DFT results

La2Rh2Au (P4/mbm), (100) surface, 11.1 Å film | N12 | electronic DOS in a window of about ±0.2 eV centered on the Fermi energy: 0.510 states/eV per atom
SrLaAuGe (strontium lanthanum gold germanide) (No. 216), (110) slab, 7.9 Å thick layer | BEEF-vdW | electronic DOS in a window of about ±0.2 eV centered on the Fermi energy: 0.258 states/eV per atom
Ca3ZnAl3Ge2 (P-62m), (10-10) surface, 6.0 Å film | BEEF-vdW | electronic DOS in a window of about ±0.2 eV centered on the Fermi energy: 0.915 states/eV per atom
Fe-Co-Pd compound FeCo₅Pd (No. 160), (11-20) slab, 5.1 Å thick layer | PBEsol | electronic DOS in a window of about ±0.2 eV centered on the Fermi energy: 1.105 states/eV per atom | spin polarization near EF: -69.87 % | largest atomic spin magnetic moment: 2.904 μB
Mg-Pd-Zn compound Mg₂Pd₃Zn₄ (No. 12) | MS-PBEl | electronic DOS in a window of about ±0.2 eV centered on the Fermi energy: 0.287 states/eV per atom
La₃NiPt₂Sn₂Zn (No. 38) | r²SCAN+rVV10 | electronic DOS in a window of about ±0.2 eV centered on the Fermi energy: 0.598 states/eV per atom
Fe-Ir compound Fe₄Ir (No. 87), (110) slab, 9.1 Å thick layer | r²SCAN | electronic DOS in a window of about ±0.2 eV centered on the Fermi energy: 0.644 states/eV per atom | spin polarization near EF: -40.27 % | largest atomic spin magnetic moment: 3.191 μB
Y₂AuCuSi₂ (yttrium gold copper silicide) (No. 187), (11-20) slab, 6.3 Å thick layer | r²SCAN | electronic DOS in a window of about ±0.2 eV centered on the Fermi energy: 0.634 states/eV per atom
Mg-Hf-Zr-Zn compound MgHfZrZn (No. 99), (110) slab, 4.4 Å thick layer | PBEsol | electronic DOS in a window of about ±0.2 eV centered on the Fermi energy: 1.137 states/eV per atom
FeNiGe (iron nickel germanide) (No. 194) | PBEsol (remark: not the ground state) | electronic DOS in a window of about ±0.2 eV centered on the Fermi energy: 1.040 states/eV per atom | spin polarization near EF: -53.51 % | largest atomic spin magnetic moment: 2.096 μB
TaTi₂Si₃ (tantalum titanium silicide) (No. 10), (100) slab, 8.4 Å thick layer | r²SCAN+SOC | electronic DOS in a window of about ±0.2 eV centered on the Fermi energy: 0.692 states/eV per atom
Ba2MgAu, (110) film, about 8 Å thick (on the ordered crystal's own axes), with Cu for the outermost Au | r²SCAN | electronic DOS in a window of about ±0.2 eV centered on the Fermi energy: 1.071 states/eV per atom